DFT results

We ran r2SCAN on Pd diffusion along the Σ5 (210)[001] symmetric tilt grain boundary in fcc Cu (remark: this method missed its lab check) and found that its relative energy of substitutional Pd, referenced to the most stable Pd state there is 0.00 eV, its energy of the Pd_Cu–V_Cu pair relative to the most stable Pd state there is 0.40 eV and its energy of the Pd interstitial/interstitialcy relative to the lowest-energy Pd configuration there is 0.24 eV.

When Pd transport along the Σ11 (113)/[1-10] symmetric tilt grain boundary in face-centred cubic Ir is calculated with PBEsol (remark: the same calculation in r2SCAN missed its lab check), the relative energy of substitutional Pd, referenced to the most stable Pd state there is 0.00 eV and the energy of the Pd_Ir–V_Ir pair relative to the most stable Pd state there is 1.49 eV.